formula  case  method  remark  result
O vacancy with added NH near the a-HfO2/a-SiO2 interface  at a depth of 0.3 Å in amorphous HfO2 from interface 1  HSE06 hybrid DFT  one site in one model; the glass itself may hold the carrier; includes a wider rearrangement of the stack; this method missed its lab check  (0/-2) charge transition level above the VBM of amorphous HfO2 4.63 eV
near-interface oxygen vacancy in a-HfO2/a-Al2O3  a-Al2O3 side, 4.1 Å from interface 1, site with 3 Al nearest neighbors  r2SCAN meta-GGA  one site in one model; a metastable level in HSE06; not converged with the cell's size; the same calculation in HSE06 missed its lab check  (+1/0) charge transition level above the VBM of amorphous HfO2 2.99 eV
Zn replacing Hf near the interface of an amorphous HfO2 layer on amorphous InGaZn4O7  a-HfO2 side, 1.0 Å from interface 1, site with 5 O nearest neighbors  HSE06 hybrid DFT  one site in one model; a metastable level; involves a charge at which the stack's own anions bond to each other; this method missed its lab check  (+1/0) charge transition level above the VBM of amorphous HfO2 0.93 eV; energy from the +1/0 transition level up to the amorphous HfO2 CBM 4.62 eV
N on O's site near the interface of amorphous HfO2 on amorphous In3GaZn2O8  2.6 Å into the amorphous In3GaZn2O8 from interface 1, at a site bonded to 3 In + 1 Zn  HSE06 hybrid DFT  one site in one model; the glass itself may hold the carrier; includes a wider rearrangement of the stack; not converged with the cell's size; its depth differs with its charge; this method missed its lab check  (+4/-1) charge transition level above the VBM of amorphous HfO2 2.10 eV; energy from the +4/-1 transition level up to the amorphous HfO2 CBM 3.46 eV
Ge monovacancy near the interface between HfO2 and Ge(001)  0.5 Å into the Ge from interface 1, the upper (001) face of Ge against HfO2, at a site bonded to 2 Ge + 2 O  HSE06 hybrid DFT  one site in one model; one charge is only metastable; includes a wider rearrangement of the stack; not converged with the cell's size; this method missed its lab check  (-1/-4) charge transition level above the VBM of amorphous HfO2 2.99 eV; energy from the -1/-4 transition level up to the amorphous HfO2 CBM 2.56 eV; (-2/-3) charge transition level above the Ge VBM 0.85 eV; E_C − E_t (-2/-3, Ge) -0.19 eV; (-2/-3) charge transition level above the VBM of amorphous HfO2 2.74 eV; energy from the -2/-3 transition level up to the amorphous HfO2 CBM 2.82 eV
a Ga vacancy near the interface of HfO2 on GaN(0001)  4.2 Å into the GaN from interface 2, the N face, (000-1), of GaN against HfO2, at a site bonded to 4 N  HSE06 hybrid DFT  one site in one model; a metastable level; the defect moves or rebonds away from this site; this method missed its lab check  (+1/0) charge transition level above the VBM of amorphous HfO2 1.64 eV; energy from the +1/0 transition level up to the amorphous HfO2 CBM 3.92 eV
Zn replacing Hf near the interface of an amorphous HfO2 layer on amorphous InGaZnO4  a-HfO2 side, 1.3 Å from interface 2, site with 6 O nearest neighbors  HSE06 hybrid DFT  one site in one model; a metastable level; includes a wider rearrangement of the stack; involves a charge at which the stack's own anions bond to each other; this method missed its lab check  (+1/0) charge transition level above the VBM of amorphous HfO2 1.03 eV; energy from the +1/0 transition level up to the amorphous HfO2 CBM 4.53 eV; (0/-1) charge transition level above the VBM of amorphous InGaZnO4 2.39 eV; energy from the 0/-1 transition level up to the amorphous InGaZnO4 CBM 0.24 eV; (0/-1) charge transition level above the VBM of amorphous HfO2 1.89 eV; energy from the 0/-1 transition level up to the amorphous HfO2 CBM 3.66 eV